DFT results

trigonal Ti₂Cu₄Sn₃ in P3m1, trigonal by r²SCAN => calculated bandgap energy 0.0 eV